Calculated properties

[PBEsol against the same mixture relaxed again] CsBa₁₁Th₄Au₂₄Zn₈ [P6/mmm], compare: mixture: ΔE vs. competing-phase mixture (PBEsol) = 15 meV/atom